Calculations on the surface reaction RhCl(PF₃)₂(ads) + Si(ads) → Rh(PF₃)₂(ads) + SiCl(ads) on Rh(111) with rev-vdW-DF2 (remark: this method missed its lab check; the saddle is only one stage's, and another may be higher; DFT didn't follow the whole path) yield an activation barrier from the separately adsorbed reactants of 0.27 eV.

With RPBE//rev-vdW-DF2, we obtain for the reaction Ru(PhEt)(chd)* + O* → Ru(chd)* + cyclo[C(CH2CH3)CH(O)CHCHCHCH]* on Ru(10-15) (PhEt: ethylbenzene, chd: 1,3-cyclohexadiene) (remark: a bond is so stretched that an adsorbate may be little more than its pieces; the saddle is only one stage's, and another may be higher; the barrier may be far too high, as the path may not begin at the reactant's lowest pose; the path may not begin at the reactant's pose; DFT didn't follow the whole path) an activation barrier from the separately adsorbed reactants of 2.67 eV.